r2SCAN with semicore states predicts that a Zn atom (bonded to 4 O at 1.91 to 2.25 Å) in amorphous InGaZnO4 (cooled at 270 K/ps) (defect-free, quenched sample 7) (remark: such values missed their lab check; a learned potential made the glass) has a quadrupole coupling C_Q of ⁶⁷Zn of -29.0 MHz.
r2SCAN predicts that a Zn atom (bonded to 4 O; 3.91 Å from the defect) at an O vacancy (charge 0; the missing O was bonded to 1 In and 3 Zn; nearest metals Zn at 1.5 Å, Zn at 1.7 Å, Zn at 1.8 Å, In at 2.3 Å and Zn at 3.3 Å) in In-Ga-Zn oxide (amorphous, 1:1:4 metal atomic ratio) (remark: such values missed their lab check; a learned potential made the glass) has a quadrupole coupling C_Q of ⁶⁷Zn of 12.7 MHz and a field-gradient asymmetry η of 0.56.